First-principles data

theta-Al2O3 [C2/m, #12], O-site N, charge 0, spin 1/2, on the O site with 3 Al at a mean 1.79 Å, about Cs symmetry, nucleus: O with 3 Al at 1.75 to 1.88 Å, 2.76 Å from the atom with the most spin, mean of 2 alike / DFT-HSE06 / isotropic ¹⁷O hyperfine coupling a: -1.73 MHz / axial ¹⁷O hyperfine coupling b (A∥ = a + 2b): -2.31 MHz / quadrupole coupling eQVzz/h of ¹⁷O: 2.97 MHz / field-gradient asymmetry η: 0.15 / net spin on the atom (in its Voronoi cell): 0.011 electrons / net p spin on the atom (in its PAW sphere): 0.009 electrons
gas-phase dissociative electron attachment e⁻ + SH(OMe) → SH + OCH3⁻ / PBE0-D3(BJ)//ωB97X-D3(BJ) (remark: not checked against measurements) / thermochemical threshold energy at 0 K: 1.02 eV
chlorine–gallium neutral-atom pair in isolation, state: lowest found, energy reference: free atoms / scalar-relativistic LDA (remark: not checked against measurements) / interaction energy (0.5 Å apart): 1021.8 eV / interaction energy (0.6 Å apart): 557.1 eV / interaction energy (0.7 Å apart): 312.4 eV / interaction energy (0.8 Å apart): 186.6 eV / interaction energy (0.9 Å apart): 117.2 eV / interaction energy (1 Å apart): 75.45 eV
the gas-phase reaction Ti(OtBu)4 + H2O → Ti(OH)(OtBu)3 + tBuOH / PBE0-D3(BJ) (remark: not checked against measurements) / reaction enthalpy at 298 K: 19.4 kJ/mol / reaction entropy at 298 K and 1 bar: 40 J/(mol K)
Os grown pseudomorphically on Ag(110) / RPBE (remark: the same calculation in r2SCAN+rVV10 missed its lab check on wetting; two layers have merged into one denser, buckled layer; a layer relaxed to another structure in this method) / energy per atom to add monolayer 3 from the unstrained bulk metal: 0.59 eV
clean cubic TaN(100) in a distorted geometry, C atom (in C3H5O2; bonded to 2 O and C) of reacted EtCOOH (split into C3H5O2 (on Ta) and H (on Ta)), at a coverage of 0.65/nm² / RPBE ΔSCF on r²SCAN+rVV10 geometries (remark: its lab check passed, but had no case like this; the thin slab distorts; the surface is metastable, as it has a lower form; the slab is probably too thin, so it may be 0.4 eV off; other products may be lower) / core-level C 1s binding energy (from the Fermi level, calibrated to one measured line): 287.39 eV
Mg_Mo in free-standing monolayer 2H-MoS2 / r²SCAN+rVV10 (remark: not checked against measurements) / formation energy when neutral (from hcp Mg and bcc Mo): 3.59 eV
the gas-phase dissociative ionization e⁻ + ReF3 → ReF2⁺ + F + 2 e⁻ / ωB97M-V//ωB97X-D3(BJ) (remark: not checked against measurements) / thermochemical threshold energy at 0 K: 13.91 eV
otherwise H-covered AlN(0001), reaction NH2* + H* → NH* + H2(g) (elimination from an adsorbed fragment; the group's H leaves with the other site's H) at two neighbouring top atoms (Al-NH2 and Al-H), H on three top atoms in four, 1.00 nm² cell / r²SCAN+rVV10 (remark: not checked against measurements; the surface rearranged as it relaxed) / reaction energy (to the separated products): 0.93 eV / reaction energy (to the adsorbed products, before desorption): 0.55 eV / desorption energy of the gaseous product: 0.37 eV
an O vacancy with added H near the interface of Al2O3 on GaN(0001), 0.8 Å into the amorphous Al2O3 from interface 1, the Ga face, (0001), of GaN against Al2O3 / DFT-r2SCAN (remark: one site in one model; not checked against measurements) / binding energy (positive if bound) relative to a free H atom (charge +1 before and after): 3.63 eV / binding energy (positive if bound) relative to a free H atom (Fermi level at the CBM of GaN): 2.56 eV
amorphous oxide of In and Ga in the atomic ratio 1:2, O atom (bonded to 1 In and 3 Ga; 3.96 Å from the defect) at interstitial H (charge +1; as a hydroxyl; nearest metals Ga at 2.4 Å, Ga at 2.5 Å, In at 2.6 Å, In at 2.9 Å and In at 3.1 Å) / DFT-r2SCAN (remark: not checked against measurements; a learned potential made the glass; without the cell's charged background, about 0.2 eV higher per unit of positive charge; with the core hole its sign may differ) / initial-state O 1s binding-energy shift (relative to its element's mean in the defect-free film): 0.06 eV / initial-state O 1s binding-energy shift (relative to the same atom without the defect): 0.20 eV
first transition state in the aqueous cleavage of the Si-F bond of Si(OSiH3)2(OH)-F (a cluster model of fluorinated SiO2) by acid hydrolysis with H3O⁺, 3 further explicit waters, etchant at 1 mol/L, associative path; at this point: Si-O forms / ωB97M-V/SMD//B3LYP-D4 / Si-F Wiberg bond order (bond to the leaving group): 0.57 / intrinsic atomic orbital charge on the central Si: 1.97 e / intrinsic atomic orbital charge on the leaving F: -0.60 e / Si-O Wiberg bond order (forming bond): 0.19
the reaction MoO2F2* → MoO2F* + F* on Mo(111) / optB88-vdW//rev-vdW-DF2 (remark: this method puts whole depositions too far uphill) / reaction energy (each species adsorbed separately): -0.38 eV
amorphous oxide of In and Ga in the atomic ratio 1:1, In atom (bonded to 5 O; to 6 O without the defect; 2.60 Å from the defect) at interstitial H (charge +1; as a hydroxyl; nearest metals Ga at 2.4 Å, In at 2.6 Å, In at 2.6 Å, In at 2.9 Å and In at 3.2 Å) / HSE06 on r²SCAN geometries (remark: such values missed their lab check, which had only other elements; a learned potential made the glass) / quadrupole coupling C_Q of ¹¹⁵In: 364 MHz
GaMe3 adsorbed on amorphous HfO2 with 6.7 OH per nm², associative (non-dissociative) adsorption at 0.84 nm⁻² / RPA@PBEsol//r²SCAN+rVV10 (remark: not checked against measurements; one small patch, and a learned potential made the glass) / adsorption energy (negative if bound): -0.95 eV
clean Cu(111), reaction SiH2(NEt2)2 → C8H21N2Si* + H* (by C-H scission; SiH2(NEt2)2 = bis(diethylamino)silane), 1.48 nm² surface unit cell / optB88-vdW//r²SCAN+rVV10 (remark: not checked against measurements) / reaction energy (from the separated reactants to the adsorbed products): -0.37 eV
phosphosilicate glass with one P to eight Si (modelled as Si32P4O74), one CO molecule, at one cell's lowest site, centred 2.76 Å from the nearest atom of the undisturbed glass, closest contact C to O 2.68 Å / r²SCAN on r²SCAN+rVV10 geometries (remark: not checked against measurements; the glass is a bond-switching model) / solution energy (from the free gas, negative if bound): -0.02 eV
Si(100)-(2×1), with one OH and one H on each dimer, and every OH on the same side of the row, O atom (in C2H4O2; bonded to H and C) of reacted acetic acid (inserted into a surface Si-Si bond), coverage 0.85 per nm² / r²SCAN on r²SCAN+rVV10 geometries (remark: other products may be lower) / Bader charge of O (ground state): -1.18 e / Bader charge of O (with the core hole, counting its charge): -0.80 e / adsorbate's gain of Bader electrons with the core hole (which overstates the charge transfer): 0.24
CuAl2 [I4/mcm, #140], migration of the B interstitial / DFT-r2SCAN (remark: not checked against measurements) / migration barrier for diffusion in three dimensions (without zero-point energy): 1.76 eV / migration barrier for diffusion in three dimensions (with zero-point energy): 1.74 eV
Ru single atom on defective free-standing 1H-WSe2 monolayer with one missing W atom / HSE06+rVV10 on r²SCAN+rVV10 geometries (remark: not checked against measurements; the saddle is unconfirmed; leaving the opening costs more) / barrier to pass through the sheet from its deepest site: 6.20 eV
CH3C(CH2)CH3 adsorbed on Al/Sc-terminated Al3Sc(111) / RPBE//rev-vdW-DF2 (remark: the same calculation in rev-vdW-DF2 missed its lab check) / adsorption energy (negative if bound): 0.06 eV / formation energy (against CH4(g) and H2(g)): 3.74 eV
substitutional Sn on an Zn site near the amorphous Al2O3/amorphous InGaZn4O7 interface, 0.3 Å into the a-InGaZn4O7 from interface 1 / DFT-r2SCAN (remark: one site in one model; one charge is only metastable; the glass itself may hold the carrier; the same calculation in HSE06 missed its lab check) / transition level above valence band of amorphous InGaZn4O7 (+2/+1): 1.85 eV / transition level above valence band of amorphous InGaZn4O7 (+2/0): 1.65 eV / transition level above valence band of amorphous InGaZn4O7 (+1/0): 1.45 eV
Ru(0001), with a quarter layer of O in hcp hollows (2×2), F atom (bonded to Ta; one of 4 alike) of intact adsorbed TaF5, coverage 0.99 per nm² / r²SCAN ΔSCF on r²SCAN+rVV10 geometries (remark: not checked against measurements) / core-level F 1s binding-energy shift (relative to F bonded to Ta in gaseous TaF5, 1.84 Å from its heavy neighbour, after adding the adsorbate-free surface's work function): -3.70 eV / initial-state part of the F 1s shift (relative to F bonded to Ta in gaseous TaF5, 1.84 Å from its heavy neighbour, after adding the adsorbate-free surface's work function): -1.35 eV / final-state (screening) part of the F 1s shift (relative to F bonded to Ta in gaseous TaF5, 1.84 Å from its heavy neighbour, after adding the adsorbate-free surface's work function): -2.35 eV
gaseous GaCl, name: gallium monochloride / CCSD(T)//ωB97X-D3(BJ) (remark: not checked against measurements) / adiabatic ionization energy: 9.94 eV / adiabatic electron affinity: 0.19 eV / anion vertical detachment energy: 0.31 eV